Calculated properties

Calculations on gaseous SiFClBr (name: bromochlorofluorosilyl radical) with binary-encounter-Bethe (BEB) theory on Hartree-Fock orbitals with an ωB97M-V threshold (remark: not checked against measurements) yield a total electron-impact ionization cross section at 10 eV of 0.0794 Å², a total electron-impact ionization cross section at 12 eV of 0.283 Å², a total electron-impact ionization cross section at 15 eV of 1.36 Å², a total electron-impact ionization cross section at 20 eV of 3.67 Å², a total electron-impact ionization cross section at 30 eV of 6.93 Å² and a total electron-impact ionization cross section at 50 eV of 9.56 Å². With r²SCAN ΔSCF on r²SCAN+rVV10 geometries, we obtain for an S atom (bonded to H and C, and to 2 W of the surface) of intact adsorbed EtSH on bare W(110) (coverage 0.88 per nm²) (remark: its lab check passed, but had no case like this; at best metastable, as a reacted form is lower) a core-level S 2p3/2 binding energy (from the Fermi level, calibrated to one measured line) of 164.11 eV. With RPBE//rev-vdW-DF2, we obtain for the SiH₃Br adsorbate on the silicon-terminated (111) face of C54-structured TiSi₂ already covered by 17.6 additional silicon atoms per square nanometer (slab cell with a surface area of 1.36 nm²) (remark: the same calculation in rev-vdW-DF2 missed its lab check on clean surfaces; the surface itself rearranges; the layer rearranges into a lower form than its reference; the layer has a lower arrangement that the search missed; the search may have missed a lower arrangement of the layer) an adsorption energy (negative if bound) of 0.22 eV. With r²SCAN, we obtain for an O atom (bonded to 3 Ga; 3.17 Å from the defect) at interstitial H (charge +1; as a hydroxyl; nearest metals Ga at 2.4 Å, Ga at 2.6 Å, Ga at 2.6 Å, Ga at 3.1 Å and Ga at 3.4 Å) in amorphous Ga₂O₃ (a-Ga₂O₃) (remark: not checked against measurements; a learned potential made the glass; includes a lasting rearrangement of the glass; without the cell's charged background, about 0.2 eV higher per unit of positive charge; with the core hole its sign may differ) an initial-state O 1s binding-energy shift (relative to its element's mean in the defect-free film) of 0.24 eV and an initial-state O 1s binding-energy shift (relative to the same atom without the defect) of 0.00 eV. With HSE06 on r²SCAN+rVV10 geometries, we obtain for In-substituted GaN in the rocksalt structure (In cation-site fraction 41.7%) (relaxed lattice parameters and positions (zero stress), one Ga₂₈In₂₀N₄₈ SQS, no configurational averaging) (remark: the same calculation in r2SCAN+rVV10 missed its lab check) an energy relative to the wurtzite phase of 748.3 meV per formula unit. With HSE06 on r²SCAN geometries, we obtain for F-43m InP with [Te_P] = 1.2×10²¹ cm⁻³ (6.25% of P sites) (regular array of uncharged dopant atoms, r2SCAN+rVV10-optimized cell of the undoped host, spin-orbit effects omitted) (remark: not checked against measurements) a Fermi level above the conduction band edge (undoped host with as many electrons in rigid bands) of 1.088 eV and a density of states at the Fermi level (undoped host with as many electrons in rigid bands) of 7.3e+21 per eV per cm³. With PBEsol+SOC + Landauer transport, we obtain for the fcc Ir(111) / Mo-terminated A15 Mo3Si(001) junction (stacking from bottom to top, 15:4 coincidence cell, strain ≤ 1.1%, close-packed rows rotated by 14° from one crystal to the next) (remark: the same calculation in r2SCAN missed its lab check on sharp joins of pure metals; an idealized interface; may not be converged) a specific resistance of 1.43 fΩ m², a mean electron reflection probability (incident from the lower Ir) of 76.5 %, a mean electron reflection probability (incident from the upper Mo3Si) of 45.9 % and a Landauer conductance per area of 0.4267 ×10¹⁵ S/m². With r²SCAN+rVV10, we obtain for SiHCl₃ adsorbed on dehydrated a-SiO₂ with strained, exposed Si sites and a free OH density of 1.4 nm⁻² (undissociated, 0.69 molecules/nm²) (remark: one small patch, and a learned potential made the glass; the surface is metastable, as it has a lower form; at best metastable, as a reacted form is lower in r2SCAN+rVV10) a deformation energy of the surface of 0.03 eV, a deformation energy of the adsorbate of 0.01 eV, an interaction energy of the deformed adsorbate and surface of -0.61 eV, a nonlocal dispersion term of the adsorption energy of -0.39 eV, a zero-point energy change on adsorption of 0.02 eV and a highest harmonic wavenumber of the adsorbate of 2341 cm-1. With r²SCAN+rVV10, we obtain for a C atom (bonded to 3 H and N; one of 2 alike) of intact adsorbed 1,3-dimethylimidazol-2-ylidene on bare Ru(0001) (coverage 0.99 per nm²) a shortest bond length C-H of 1.09 Å, a longest bond length C-H of 1.10 Å, a bond length C-N of 1.46 Å and a height above the adsorbate-free surface's top heavy atom of 2.9 Å. Calculations on the reaction MoCl5 → MoCl4* + Cl* at a full inhibitor layer of butylsilane (bound by SiH3(nBu) + H* → SiC4H11* + H2; 2.7 per nm²) on amorphous Al₂O₃ with 7.2 OH/nm² (1.11 nm² supercell, gas pressure 10 Pa) with transition-state theory on HSE06-D3(BJ)//r²SCAN+rVV10 (remark: not checked against measurements; an unconfirmed saddle; one patch of a glass that a learned potential made; the slab has a lower form; with estimated vibrations) yield a log10 of the rate constant of the reaction from the adsorbed state in s⁻¹ (400 °C) of 4.3. Calculations on Ge–Si bond oxidation by aqueous H₂O₂/HF in the Ge(SiH₃)(OH)₂-SiH₃ cluster model of SiGe (+3 explicit H2O, [preassociated etchant] = 1 M, stepwise oxidation) with PBE0-D3(BJ)/SMD//B3LYP-D4 (remark: this method missed its lab check; the change with temperature is unreliable; ωB97M-V's barriers for Ge and SiGe are far above those from measured etch rates) yield a log10 of the Eyring rate per bond in s⁻¹ (80 °C, 1 mol/L of preassociated etchant) of 2.9. Calculations on a surface Ga atom (bonded to 4 O, and to N of the adsorbate; 2.0 Å below the adsorbate-free surface's top heavy atom) beside intact adsorbed Sn(NMe2)4 on clean amorphous InGaZnO₄ surface (adsorbed at a surface density of 0.86 × 10¹⁴ per cm²) with PBEsol ΔSCF on r²SCAN+rVV10 geometries (remark: its lab check passed, but had no case like this; one small patch, and a learned potential made the glass) yield a core-level Ga 2p3/2 binding-energy shift (relative to the substrate's own line) of 0.15 eV. Calculations on the H₂SO₄-assisted Si-O hydrolysis step in aqueous etching of SiO₂ (modeled by the Si(OH)₃-OSi(OH)₃ cluster) (associative mechanism, 3 additional explicit waters, preformed etchant complex at 1 mol/L) with r²SCAN-D4/SMD//B3LYP-D4 (remark: this method missed its lab check) yield a Gibbs energy of the reactant complex relative to the separated reactants (25 °C) of -3.3 kJ/mol, a Gibbs energy of the first intermediate relative to the separated reactants (adduct, 25 °C) of 50.3 kJ/mol, a Gibbs energy of the second transition state relative to the separated reactants (H transfer, 25 °C) of 65.7 kJ/mol, a Gibbs energy of the second intermediate relative to the separated reactants (adduct, 25 °C) of 68.2 kJ/mol, a Gibbs energy of the third transition state relative to the separated reactants (Si-O breaks and H transfer, 25 °C) of 67.4 kJ/mol and a Gibbs energy of the product complex relative to the separated reactants (25 °C) of 26.6 kJ/mol. Calculations on an isolated pair of neutral Be and Kr atoms (lowest electronic state found, spin-unrestricted) with scalar-relativistic r²SCAN yield a net number of unpaired spins (0.35 Å apart) of 2, a net number of unpaired spins (0.4 Å apart) of 2, a net number of unpaired spins (0.45 Å apart) of 2, a net number of unpaired spins (0.5 Å apart) of 2, a net number of unpaired spins (0.6 Å apart) of 2 and a net number of unpaired spins (0.7 Å apart) of 0.00. Calculations on the Hᵢ-Feᵢ associate in diamond cubic Si in Fd3̄m, #227 (total magnetic moment 2 μB for q = +1 and 3 μB for q = 0, metastable configuration at q = 0) with HSE yield a mass-weighted displacement ΔQ between the charge states (+1/0) of 2.63 amu^½ Å and a largest displacement of an atom between the charge states (+1/0) of 0.76 Å. With r²SCAN+rVV10, we obtain for 4H-SiC(0001), with one H on each top Si atom, after adsorbing 6.1 O per nm² (0.98 nm² cell) (remark: a rebuilt layer, which a real surface needn't reach; on the hexagonally stacked one of this polytype's two terraces; this coverage is unstable against its neighbours, or a lower structure was missed; this method missed its lab check on level shifts) a highest occupied level of the slab's upper half (relative to vacuum) of -4.56 eV and a lowest unoccupied level of the slab's upper half (relative to vacuum) of -1.85 eV. With PBEsol (partly with r²SCAN force constants) + T-matrix and Boltzmann transport, we obtain for Mg_B in zinc-blende BP (q = -1, defect density 1×10²⁰ cm⁻³, without phonon-carrier scattering) (remark: the same calculation in r2SCAN missed its lab check on dopants that give free carriers) a lattice thermal conductivity at 300 K (free paths limited by boundaries to 20 nm) of 24.9 W/(m K), a lattice thermal conductivity at 300 K (free paths limited by boundaries to 100 nm) of 52.5 W/(m K) and a lattice thermal conductivity at 300 K (free paths limited by boundaries to 1000 nm) of 87.8 W/(m K). Calculations on Au_W in tungstenite (WS₂) in P6₃/mmc, #194 with r²SCAN+rVV10 with HSE06 band edges yield a zero phonon line (electron capture at charge 0) of 0.97 eV. Calculations on w-AlN:La with La at 16.7% of cation sites, located in every other (0001) cation plane (no applied stress, Al₄₀La₈N₄₈ supercell, polarity inversion in 48 f.u. via the lowest-energy unconstrained route found) with HSE06 on r²SCAN+rVV10 geometries yield a theoretical band gap (at the transition state) of 2.96 eV. Calculations on the gas-phase dissociative electron attachment e⁻ + Pd(allyl)(NH2) → Pd(NH2)⁻ + allyl with B2GP-PLYP-D3(BJ)//ωB97X-D3(BJ) (remark: not checked against measurements) yield a thermochemical threshold energy at 0 K of 1.67 eV. Calculations on AlN in the flat-layer P6_3/mmc-type hexagonal structure (planarity imposed), 4.17% of cation sites occupied by Gd (relaxed lattice parameters and positions (zero stress), one Al₄₆Gd₂N₄₈ SQS, no configurational averaging) with DFT-LDA (remark: not checked against measurements) yield an energy relative to the wurtzite phase of 192.8 meV per formula unit. With B2GP-PLYP-D3(BJ)//ωB97X-D3(BJ), we obtain for the removal of one hydrogen atom from an isolated Si₂H₃ molecule to leave SiH₂Si (parent molecule: disilenyl radical) (remark: not checked against measurements) a bond dissociation energy at 0 K of 2.72 eV. With HSE, we obtain for a Hf atom (bonded to 6 O at 1.98 to 2.65 Å and 1 Al at 2.90 Å; 1.8 Å from the defect's centre; 0.3 Å into the amorphous HfO2 from the interface) at an O vacancy (charge 0; 0.5 Å into the amorphous Al2O3 from the interface) in a stack of amorphous HfO₂/amorphous Al₂O₃ heterostructure (remark: one small model of the interface) an intrinsic-atomic-orbital (IAO) charge of Hf (ground state) of 1.41 e. Calculations on anatase TiO2 with 2 Al for Ti and 1 O vacancy in 8 formula units (lowest arrangement found, (001) film at 0% biaxial strain, space group P-1) with DD-PBE0 on r²SCAN+rVV10 geometries (remark: not checked against measurements; the anatase cell is partly reconstructed) yield a theoretical band gap of 4.48 eV. With transition-state theory on rev-vdW-DF2//r²SCAN+rVV10, we obtain for the reaction BH3(g) + Cl* → BH2* + HCl(g) (exchange with a surface group; the two bonds swap partners) at a surface Ge atom next to Si on Si(001)-2×1 with Cl termination (A_cell = 2.36 nm²) (remark: not checked against measurements) a log10 of the rate of crossing the barrier in s⁻¹ (from the gas at 1 Torr, per free site, 400 °C) of -7.1, a log10 of the rate of crossing the barrier in s⁻¹ (from the gas at 1 Torr, per free site, 600 °C) of -4.8, a log10 of the rate of crossing the barrier in s⁻¹ (from the gas at 1 Torr, per free site, 800 °C) of -3.3, a log10 of the rate of crossing the barrier in s⁻¹ (from the gas at 1 Torr, per free site, 1000 °C) of -2.3 and a log10 of the rate constant of crossing the barrier in s⁻¹ (from the adsorbed state, 400 °C) of 1.0. With r²SCAN-D4/SMD//B3LYP-D4, we obtain for the aqueous cleavage of the Si-O bond of SiF2-O in the ring SiF2O(SiH2O)4 (a cluster model of SiO2) by OH⁻ (extra explicit waters: 3, etchant: 1 M, mechanism: associative) (remark: this method missed its lab check; the change with temperature is unreliable) a log10 of the Eyring rate per bond in s⁻¹ (80 °C, 1 mol/L of etchant) of 4.6. Calculations on the surface reaction CH₂CHCCH_ads → CHCHCCH_ads + H_ads on single-crystal Ir(211) with harmonic transition-state theory on RPBE//rev-vdW-DF2 yield a log10 of the forward rate constant in s⁻¹ (200 °C) of 7.1, a log10 of the forward rate constant in s⁻¹ (300 °C) of 8.2, a log10 of the forward rate constant in s⁻¹ (400 °C) of 8.9, a log10 of the backward rate constant in s⁻¹ (300 °C, per site at unit coverages) of 6.8 and a log10 of the reaction probability per collision from the gas (300 °C) of 0.0. Calculations on an In atom (bonded to 5 O at 2.03 to 2.29 Å) in a-InZnO (In:Zn = 5:1) (quenched structure 2, no defects) with LAK on r²SCAN geometries (remark: such values missed their lab check, which had only other elements; a learned potential made the glass) yield a quadrupole coupling C_Q of ¹¹⁵In of 287 MHz. Calculations on the ring-opening step cyclo[C(CH₃)(O)CHCHCHCHCH]* -> CH₃C(O)CHCHCHCHCH* on the Mo(110) surface with rev-vdW-DF2 yield a C-C distance in the transition state (breaking bond) of 2.02 Å, a magnitude of the transition state's imaginary frequency (rigid slab) of 280 cm-1, a net Bader charge on the adsorbate in the transition state of -1.75 e and a zero-point correction to the forward barrier of -0.07 eV. With ωB97M-V//ωB97X-D3(BJ), we obtain for the gas-phase dissociative ionization e⁻ + SnMe3(O2CH) → SnMe3 + O2CH⁺ (rearranged) + 2 e⁻ (remark: not checked against measurements) a thermochemical threshold energy at 0 K of 11.77 eV. With rev-vdW-DF2, we obtain for an adlayer of cod on Rh(211) (1.78 nm² cell, cod: 1,5-cyclooctadiene) (remark: a forced packing, past saturation) a work function (3.4 per nm²) of 3.91 eV and a mean Bader charge per adsorbate (3.4 per nm²) of -0.15 e. Calculations on the Hᵢ-F_O associate in monoclinic HfO₂ (defect charge 0, O site with CN = 3, host d(O–Hf) = 2.04–2.14 Å) with r²SCAN yield a Bader charge of Hf (one atom 1.8 Å from the defect's centre) of 2.60 e, a Bader charge of O (one atom 2.4 Å from the defect's centre) of -1.35 e, a Bader charge of Hf (one atom 2.5 Å from the defect's centre) of 2.65 e, a Bader charge of O (one atom 2.6 Å from the defect's centre) of -1.28 e, a Bader charge of Hf (one atom 2.6 Å from the defect's centre) of 2.65 e and a Bader charge of O (one atom 2.7 Å from the defect's centre) of -1.29 e.